DFT results

| formula | space group | system | functional | remark | result | measured |
|---|---|---|---|---|---|---|
| Ba2LuVO6 | Fm-3m | - | DFT-PBEsol | - | energy of formation -3.1 eV per atom | - |
| In₄Al₂P₃Sb₃ | P3m1, No. 156 | +1.6% uniaxial deformation along [112̄0] | DFT-PBEsol | without LO-TO splitting | top optical phonon 419 cm⁻¹ | - |
| Li2HgSnSeTe3 | Cm | +2.4% uniaxial strain along [010] | DFT-PBEsol | - | volume 30 Å³ per atom | - |
| Y-Cu-Ag compound YCuAg | Cmcm, No. 63 | - | PET-OMat-S (machine-learned potential) | - | lowest optical phonon at the zone centre (negative if imaginary) 66.87 cm⁻¹ | - |
| calcium aluminum bismuth oxide (CaAlBiO) | P6₃mc, No. 186 | - | DFT-r2SCAN | - | mean electron mass 0.22 electron masses | - |
| chromium gallium oxide (CrGa₂O₄) | P3̄m1, No. 164 | - | LDA+U | - | net moment 0.5 μB per atom | - |
| wurtzite BeS | - | - | r²SCAN+rVV10 | - | energy of formation -1.3 eV per atom | BeS (F-43m): formation enthalpy = -55.8 kcal/mol (298 K) |
| Cu-Ga compound Cu₂Ga₃ | P3̄m1, No. 164 | - | DFT-HSE06 | - | theoretical band gap 0.0 eV | - |
| strontium titanium aluminum oxide (Sr₂TiAlO₆) | Fm3̄m, No. 225 | - | HSE12+SOC | - | density of states within about 0.2 eV of the Fermi level 0.310 states/eV per atom | - |
| Li2TlAsO4 | I-42m | - | DFT-PBEsol | - | energy of formation -1.6 eV per atom | - |
| SrPd₂SiSb | I4mm, No. 107 | - | SevenNet-0 (machine-learned potential) | - | bulk modulus 82 GPa | - |
| Ac₄N₂SeO₂ | C2/m, No. 12 | - | DFT-PBEsol | - | energy of formation -2.0 eV per atom | - |
| Hg₂Zn₂Se₃Te | Cm, No. 8 | same cell size and shape as Cd₂Zn₂Se₃Te | DFT-PBEsol | without LO-TO splitting | top optical phonon 215 cm⁻¹ | - |
| AlGa₂NAs₂ | Imm2, No. 44 | +2.25% uniaxial deformation along [100] | r²SCAN+D3(BJ)-ATM | - | energy relative to the unstrained cell 4.717 meV/atom; uniaxial stress, positive in tension 3.715 GPa | - |
| Ti₂GeN | P6₃/mmc, No. 194 | - | AM05 | - | density of states within about 0.2 eV of the Fermi level 0.497 states/eV per atom | - |
| IrSeF | R3m | - | r²SCAN+rVV10 | - | volume 17 Å³ per atom | - |
| potassium magnesium tin phosphide (K₂Mg₃SnP₄) | C222, No. 21 | - | optB88-vdW | doubtful: it includes the strain energy of another functional's geometry | energy of formation -0.6 eV per atom | - |
| Bi₄S₄I₃Cl | P3m1, No. 156 | - | r²SCAN+D4 | doubtful: it includes the strain energy of another functional's geometry | energy of mixing from BiSCl and BiSI in the P3m1 structure 2.745 meV/atom | - |
| calcium mercury cadmium sulfide (CaHg₂Cd₂S₅) | Imm2, No. 44 | - | DD-PBE0 | - | theoretical band gap 1.7 eV | - |
| hafnium titanium telluride (Hf₂TiTe₆) | P3̄m1, No. 164 | (0001) biaxial strain, ε = -2% | HSE12s+SOC | - | density of states within about 0.2 eV of the Fermi level 0.242 states/eV per atom | - |
| In₂Si₂S₃O₃ | P1, No. 1 | +2% uniaxial deformation along [001] | DFT-HSE06 | - | longest distance from Si to its first shell of neighbours 1.647 Å; mean transverse strain -0.488 % | - |
| V-Cr-W compound V₃Cr₂W₇ | Immm, No. 71 | - | DFT (LDA) | - | density of states within about 0.4 eV of the Fermi level 0.526 states/eV per atom | - |
| Mg-Ta-Co compound MgTaCo₂ | P4/mmm, No. 123 | - | HISS | - | theoretical band gap 0.0 eV | - |
| Nb2NiSi2 | Immm | - | DFT-PBEsol | - | volume 14 Å³ per atom | - |